hybrid DFT (HSE06) gives TlPbDyBr6 in No. 163 (remark: 4f levels left out) a calculated band-gap energy of 4.34 eV. DFT (r2SCAN) predicts that BaCuIO6 in No. 149 has a formation enthalpy of -1.18 eV per atom. DFT (r2SCAN) predicts that CeYO2S in No. 156 has a mean atomic volume of 17.7 Å3/atom. r²SCAN+rVV10 predicts that Rb2CaThS4 in No. 10 has an average Bader volume of Rb of 27.9 Å^3, an average Bader volume of Ca of 13.7 Å^3, an average Bader volume of Th of 21.1 Å^3 and an average Bader volume of S of 34.8 Å^3. DFT (r2SCAN) gives La3Ru2Cu2Ge4 in No. 71 a La 5d partial density of states at the Fermi level per eV per La atom of 0.76, a La 4f partial density of states at the Fermi level per eV per La atom of 0.053, a Ru 4d partial density of states at the Fermi level per eV per Ru atom of 0.47, a Cu 3d partial density of states at the Fermi level per eV per Cu atom of 0.081, a Ge 4s partial density of states at the Fermi level per eV per Ge atom of 0.017 and a Ge 4p partial density of states at the Fermi level per eV per Ge atom of 0.21. DFT (r2SCAN) predicts that Pd3Ag2As2 in No. 12 has a number of electrons in occupied 4d states per Pd atom of 9.3, a Pd 4d-band center vs. EF (occupied states) of -3.25 eV, a number of electrons in occupied 4d states per Ag atom of 9.8, an Ag 4d-band center vs. EF (occupied states) of -4.45 eV, a number of electrons in occupied 4s states per As atom of 1.7 and an As 4s-band center vs. EF (occupied states) of -11.32 eV. DFT (r2SCAN) gives Hf2ZnN in No. 63 an average Hf Bader charge of 1.47 e, an average Zn Bader charge of -0.94 e and an average N Bader charge of -2.00 e. DFT (r2SCAN) gives Sr2TaN3 in C2/c an effective mass of electrons at an angle of 8° to the normal of the (100) plane of 0.98 mₑ, an electron effective mass along b of 2.4 mₑ and a conduction-band effective mass at 8° from the c axis of 3.0 mₑ.